Computed values

RhBa$_{2}$O$_{4}$ (I4/mmm) | PBEsol | atomic volume: 14.8 Å³/atom
RhAsS (Pca21) | r²SCAN | ρ: 7.11 g/cc | formation energy with respect to competing phases: -176 meV per atom | cohesive energy (E$_{coh}$): 4.50 eV/atom; vs lab value: RhAsS (pyrite-type derivative): density = 7.22 g/cm³ (298 K, X-ray density)